Crystal	Space group	System	Theory	Remark	Result
low-cristobalite SiO2(101) (single-silanol coverage: 4.9 nm⁻²)	-	band of the rock of CH3 bonded to Si (the lower in wavenumber of 2 such; one mode per cell) at the reacting site after the step O-H* + SiMe2(NMe2)2 → O-SiMe2(NMe2)* + HNMe2, 1.6 nm² cell	r2SCAN+rVV10	such values missed their lab check in r2SCAN+rVV10; the product may have lower forms	harmonic normal-mode frequency 741 cm⁻¹; vibrational wavenumber in the harmonic approximation with hydrogen exchanged for deuterium 577 cm⁻¹
diamond cubic Si	Fd-3m	In on Si's site next to interstitial O, charge 0, Cs symmetry, local vibrational mode: the 2nd highest of 2, mostly of atoms other than the defect's O	HSE06 at r2SCAN's lattice	-	vibrational wavenumber in the harmonic approximation using a cell with 64 sites and a single k point 627 cm⁻¹
hydroxylated m-HfO2(-111) surface (OH coverage: 2.3 nm⁻² terminal, 2.3 nm⁻² bridging)	-	band of the skeletal bend at Mo bonded to five C and O (mixed with the skeletal bend at O bonded to C and Hf; skeletal bend at C bonded to Mo and O; the 3rd highest in wavenumber of 3 such; one mode per cell) at the reacting site after the step Mo(CO)6 → Mo(CO)5* + CO, 1.3 nm² cell	r2SCAN+rVV10	such values missed their lab check in r2SCAN+rVV10; the product may have lower forms	harmonic normal-mode frequency 558 cm⁻¹; vibrational wavenumber in the harmonic approximation with hydrogen exchanged for deuterium 559 cm⁻¹
NH2/NH-terminated β-Si3N4(0001) (6.0 NH2 nm⁻², 6.0 NH nm⁻²)	-	band of the N-H stretch of hydrogen-bonded NH bonded to two Si (one mode per cell) at the reacting site after the step N-H* + SiMe3(NMe2) → N-SiMe2(NMe2)* + CH4, 1.5 nm² cell	r2SCAN+rVV10	such values missed their lab check in r2SCAN+rVV10; the product may have lower forms	harmonic normal-mode frequency 3326 cm⁻¹; vibrational wavenumber in the harmonic approximation with hydrogen exchanged for deuterium 2429 cm⁻¹
α-Al2O3	R-3c	La on Al's site next to interstitial H, charge -1, C1 symmetry, local vibrational mode: the 3rd highest of 3	PBEsol at r2SCAN's lattice	-	vibrational wavenumber in the harmonic approximation using a cell with 80 sites and a single k point 1159 cm⁻¹